crystal	space group	case	theory	remark	result
gaseous Si(tBu)F2	-	name: (tert-butyl)difluorosilicon	binary-encounter-Bethe (BEB) theory on G0W0 levels//ωB97X-D3(BJ)	not checked against measurements	total electron-impact ionization cross section at 70 eV 16.1 Å²; total electron-impact ionization cross section at 100 eV 16.0 Å²; total electron-impact ionization cross section at 200 eV 13.1 Å²; total electron-impact ionization cross section at 500 eV 7.87 Å²; total electron-impact ionization cross section at 1000 eV 4.82 Å²
polar orthorhombic (Pca21) HfO2 with Y on 6.25% of the cation sites and compensating vacancies on 1.56% of the O sites, with the dopants filling adjacent cation planes in turn, normal to the polar phase's b axis	-	stress-free, Hf30Y2O63 cell	HSE06 hybrid DFT	not checked against measurements	mean optical permittivity 4.36
cubic ordered ZnSe0.25S0.75	P-43m	Bi atom occupying a S lattice site, ordered alloy	r2SCAN meta-GGA	the spin is unsure	unpaired electrons (charge +5) 0.0; unpaired electrons (charge +3) 0.0; unpaired electrons (charge +1) 2; unpaired electrons (charge 0) 1; unpaired electrons (charge -1) 0.0
amorphous Ga-Zn-O with Ga:Zn = 1:2	-	O atom (bonded to 2 Ga and 1 Zn at 1.80 to 2.01 Å), melt-quench model no. 4, without defects	r2SCAN meta-GGA	such values missed their lab check; a learned potential made the glass; the sign means little, as η is near 1	quadrupole coupling C_Q of ¹⁷O -4.72 MHz; field-gradient asymmetry η 0.90
wet chemical oxidation of the Si-Si bond of Si(SiH3)(OH)2-SiH3 (Si cluster model) with aqueous Br2	-	one-step oxidation, [etchant] = 1 M, 3 extra explicit H2O	r2SCAN-D4/SMD//B3LYP-D4	this method missed its lab check; the change with temperature is unreliable	log10 of the Eyring rate per bond in s⁻¹ (80 °C, 1 mol/L of etchant) 6.3
bare m-HfO2(-111) surface	-	Ta atom (bonded to 5 N, and to O of the surface) of intact adsorbed Ta(NMe2)5, surface concentration Γ = 0.76 nm⁻²	r2SCAN ΔSCF on r2SCAN+rVV10 geometries	not checked against measurements; partly dissociated, with a bond stretched by over 18%; less sure for a transition metal in a compound	core-level Ta 4f7/2 binding-energy shift (relative to Ta bonded to 5 N in gaseous Ta(NMe2)5) 1.01 eV; initial-state part of the Ta 4f7/2 shift (relative to Ta bonded to 5 N in gaseous Ta(NMe2)5) 1.96 eV; final-state (screening) part of the Ta 4f7/2 shift (relative to Ta bonded to 5 N in gaseous Ta(NMe2)5) -0.95 eV
HI(ads) on θ-CuAl2(001) (Al-term., 6.8 I/nm² preadsorbed)	-	slab cell with a surface area of 1.46 nm²	rev-vdW-DF2	-	I-H bond length within the adsorbate 1.64 Å
reaction ZrF* → Zr* + F* on Si-terminated ZrSi2(021) (axes c < a < b)	-	-	harmonic transition-state theory on RPBE//rev-vdW-DF2	-	log10 of the forward rate constant in s⁻¹ (200 °C) -6.7; log10 of the forward rate constant in s⁻¹ (300 °C) -3.4; log10 of the forward rate constant in s⁻¹ (400 °C) -1.1; log10 of the backward rate constant in s⁻¹ (300 °C, per site at unit coverages) 6.7
AlN (aluminum nitride)	-	Tc atom occupying an Al lattice site, charge -1, spin 5/2, about C3v symmetry, nucleus: N with 3 Al at 1.84 to 1.85 Å and 1 Tc at 2.14 Å, 2.14 Å from the atom with the most spin	HSE06 hybrid DFT	-	net p spin on the atom (in its PAW sphere) 0.058 electrons
a-InGaZnO (In:Ga:Zn = 5:1:3)	-	O atom (bonded to 4 In; 3.03 Å from the defect) at an O vacancy (charge +2; the missing O was bonded to 2 In and 2 Zn; nearest metals Zn at 1.8 Å, Zn at 2.0 Å, In at 2.4 Å, In at 2.4 Å and Ga at 3.1 Å)	r2SCAN meta-GGA	not checked against measurements; a learned potential made the glass; includes a lasting rearrangement of the glass; without the cell's charged background, about 0.2 eV higher per unit of positive charge; with the core hole its sign may differ	initial-state O 1s binding-energy shift (relative to its element's mean in the defect-free film) 0.22 eV; initial-state O 1s binding-energy shift (relative to the same atom without the defect) -0.05 eV
(OH + H)/Si0.5Ge0.5(100) (Si–OH and Ge–H on each dimer, alternate sides of the row)	-	C atom (in CO; bonded to O, and to Si and Ge of the surface) of reacted CO (inserted into a surface Ge-Si bond), surface concentration Γ = 0.82 nm⁻²	HSE06 ΔSCF on r2SCAN+rVV10 geometries	one random arrangement of the alloy; other products may be lower; less sure, as electrons probably drifted into a level that the hole pulls down	core-level C 1s binding energy (from the vacuum level of the adsorbate-free surface, calibrated to one measured line) 290.10 eV
glassy Ga2O3	-	H atom (of a hydroxyl; nearest O at 0.978 and 1.91 Å; its O has Ga at 1.88 Å (which has 4 O), Ga at 1.96 Å (6 O)) at interstitial H (charge +1; as a hydroxyl; nearest metals Ga at 2.4 Å, Ga at 2.5 Å, Ga at 2.5 Å, Ga at 2.6 Å and Ga at 3.0 Å)	HSE06 on r2SCAN geometries	such values missed their lab check, which had only other elements; a learned potential made the glass	quadrupole coupling C_Q of ²H 0.249 MHz; field-gradient asymmetry η 0.07